Computed values

TaMo$_4$CN$_4$ (P3m1) by DFT-PBEsol → volume 10.1 Å³ per atom